When Ga3AlAsSb3 (Pmm2) (-1.2% biaxial strain in the (100) plane) is calculated with DFT-r2SCAN, the longest Ga bond length in the first coordination shell is 2.649 Å and the εzz (z normal to the (100) plane) is 0.674 %.

When BiGaO₃ (Cm) (-1% biaxial strain in the (001) plane) is calculated with DFT-HSE06, the longest Ga bond length in the first coordination shell is 1.979 Å and the εzz (z normal to the (001) plane) is 0.682 %.